DFT results

anion-substituted WZ ZnO ([S] = 8.33% of anions), stress-free, Zn48O44S4 cell, single domain
functional: r2SCAN+rVV10
remark: not checked against measurements
stiffness tensor element c11: 199 GPa
stiffness tensor element c12: 122 GPa
stiffness tensor element c13: 110 GPa
stiffness tensor element c33: 218 GPa
stiffness tensor element c44: 36 GPa

polar orthorhombic (Pca21) HfO₂ with Pr on 18.8% of the cation sites and compensating vacancies on 4.69% of the O sites, stress-free, one quasi-random Hf26Pr6O61 cell, single domain, axis 1 the long one and 3 along the polarization as counted from fluorite
functional: r2SCAN meta-GGA
remark: not checked against measurements; the polar phase is strongly distorted
stiffness tensor element c11: 332 GPa
stiffness tensor element c22: 356 GPa
stiffness tensor element c33: 354 GPa
stiffness tensor element c23: 131 GPa
stiffness tensor element c13: 111 GPa
stiffness tensor element c12: 127 GPa

wurtzite GaN with Sr on 8.33% of the cation sites and Hf on 8.33% of the cation sites, stress-free, one quasi-random Ga40Sr4Hf4N48 cell, single domain
functional: HSE06 hybrid DFT
remark: not checked against measurements
stiffness tensor element c11: 291 GPa
stiffness tensor element c12: 127 GPa
stiffness tensor element c13: 103 GPa
stiffness tensor element c33: 296 GPa
stiffness tensor element c44: 80 GPa

polar orthorhombic (Pca21) ZrO2 with Nd on 6.25% of the cation sites and compensating vacancies on 1.56% of the O sites, (001) film at -2% biaxial strain, one quasi-random Zr30Nd2O63 cell, single domain, axis 1 the long one and 3 along the polarization as counted from fluorite
functional: DFT-LDA
remark: not checked against measurements
stiffness tensor element c11: 418 GPa
stiffness tensor element c22: 368 GPa
stiffness tensor element c33: 391 GPa
stiffness tensor element c23: 142 GPa
stiffness tensor element c13: 149 GPa
stiffness tensor element c12: 195 GPa